NbWMo intermetallic (P3m1, trigonal), -1% equibiaxial strain in (0001) | GGA-PBEsol | strain normal to the (0001) plane 1.107 %
VSn<sub>2</sub>S<sub>3</sub>Se<sub>3</sub> (P3m1, trigonal), -3% equibiaxial strain in (0001) | PBE+D3(BJ) | strain normal to the (0001) plane 2.490 %
magnesium cadmium zinc oxide Mg<sub>2</sub>Cd<sub>2</sub>Zn<sub>3</sub>O<sub>7</sub> (R3m, rhombohedral), -1.2% equibiaxial strain in (0001) | GGA-PBE | strain normal to the (0001) plane 0.875 %
InGaAsSb (R3m, rhombohedral), -3% equibiaxial strain in (0001) | GGA-PBE | strain normal to the (0001) plane 1.817 %